First-principles data

Within HSE06 on r2SCAN geometries, an O atom (bonded to 2 In and 2 Zn; 3.19 Å from the defect) at interstitial H (charge +1; as a hydroxyl; nearest metals In at 2.6 Å, Zn at 2.6 Å, Ga at 2.7 Å, In at 2.8 Å and Zn at 2.8 Å) in low-density amorphous InGaZnO4 (5.24 g/cm³) (remark: such values missed their lab check; a learned potential made the glass) is found to have a ¹⁷O quadrupolar coupling constant C_Q of 2.52 MHz. Within ωB97M-V/C-PCM//B3LYP-D4, F⁻-induced Hf–O bond scission in the HfO2 model cluster Hf(OH)3-OHf(OH)3 in water (3 further explicit waters, etchant at 1 mol/L, a path on which the metal first binds the new group) (remark: this method missed its lab check; the metal has fewer neighbors than in many solids, so may react far more easily than its film; the metal may hold too few waters; ωB97M-V's barriers on metals are below measured ones; forms with a further bridge, which can be much lower, were left out) is found to have a Gibbs free energy of activation ΔG‡ at 25 °C for the greatest climb from the reactants or any previously reached minimum of 71.4 kJ/mol and a log10(k_Eyring/s⁻¹) per bond at 25 °C with 1 mol/L etchant of 0.3. An O atom (bonded to C and Hf, and to Cu of the surface; one of 2 alike) of intact adsorbed Hf(OMe)4 on uncovered (111) face of copper (coverage 1.14 per nm²) was studied in RPBE ΔSCF on r2SCAN+rVV10 geometries (remark: its lab check passed, but had no case like this), where its O 1s binding energy (referenced to the Fermi level, calibrated to one measured line) equals 531.09 eV. the surface reaction SiF3I* → SiF2I* + F* on the Si-terminated IrSi(011) surface (axes b < a < c) was studied in harmonic transition-state theory on rev-vdW-DF2 (remark: this method missed its lab check on barriers; the path may rise further; only an estimate, as no saddle converged; further bonds break past the saddle), where its log₁₀ of the forward rate constant k_f (s⁻¹) at 200 °C equals 7.1, its log₁₀ of the forward rate constant k_f (s⁻¹) at 300 °C equals 8.0, its log₁₀ of the forward rate constant k_f (s⁻¹) at 400 °C equals 8.6, its common logarithm of the rate constant of the back reaction in s⁻¹ per site, at 300 °C and unit coverages equals -5.5 and its log₁₀ of the surface reaction probability per collision from the gas phase at 300 °C equals -4.9. The reaction [C2H3O2]* + MoOF4 → F* + [C2H3O2]MoOF3 at a full inhibitor layer of acetic acid (bound by AcOH + NH2* → C2H3O2* + NH3; 4.3 per nm²), less one molecule per cell, on amorphous Si3N4 with 4.3 NH2 and 4.3 NH per nm² (1.16 nm² cell, gas at 10 Pa) was studied in transition-state theory on HSE06-D3(BJ)//r2SCAN+rVV10 (remark: not checked against measurements; from a constrained structure, not a true saddle; its edge-sharing tetrahedra may be unusually reactive; one patch of a glass that a learned potential made; the slab has a lower form; with estimated vibrations), where its log10 of the first-order rate constant for reaction of the adsorbed species, in s⁻¹, at 400 °C equals -1.8. Within r2SCAN+rVV10, (Al + F)-doped rutile TiO2 (8-f.u. cell, 1 Ti replaced with Al, 1 O replaced with F) (lowest arrangement found, (101) film clamped to the lattice of RuO2, space group P1) (remark: not checked against measurements; for one orientation of the dopants) is found to have an effective CN of Ti atoms of 5.7, a maximum deviation of titanium from its ideal crystallographic position of 0.21 Å, a maximum deviation of oxygen from its ideal crystallographic position of 0.09 Å and a maximum deviation of fluorine from its ideal crystallographic position of 0.10 Å. (0001)-oriented fluorinated wurtzite ZnO with 5.6 × 10¹⁴ bridging F/cm², after replacement of 0.9 × 10¹⁴ O/cm² with 2 F per O atom (1.08 nm² cell) was studied in HSE06//r2SCAN+rVV10 (remark: a rebuilt layer, which a real surface needn't reach; the polar slab has an unscreened field), where its VBM of the upper half of the slab vs. vacuum equals -7.86 eV and its E_CBM − E_vac for the slab's top half equals -4.92 eV. gaseous Zr(tBu)Cl3 was studied in PBE0-D3(BJ), where its electric dipole moment equals 2.39 D, its highest occupied molecular orbital eigenvalue, ε_HOMO equals -7.17 eV, its calculated ΔE_HOMO-LUMO equals 5.07 eV, its E_ZPE equals 322.8 kJ/mol, its S°(298 K) equals 470 J/(mol K) and its harmonic frequency of the strongest IR band equals 416 cm^-1.